Computed values

formula	system	functional	remark	ionisation energy (from the bulk band edge, mean of both faces) [eV]
a free-standing (112) film of 8 cation layers cut from tetragonal (P42/nmc) HfO2	indexed on a 3.6 × 3.6 × 5.2 Å cell, with 1 × (3 O replaced by 2 N) on each face per 36 Å² cell	HSE06 on r2SCAN+rVV10 geometries	this method missed its lab check; it may have no barrier to the lower form; only metastable; the k-mesh can miss a band edge	6.94